Simulation summary

Q: What does HSE give for a neutral Ga-on-Sc antisite defect (site 1 of 2) in ScGaO3 in No. 146 (40-atom cell)?
A: The calculated widest DOS gap near the Fermi level EF is 5.603 eV and the calculated HOMO-LUMO gap is 5.603 eV.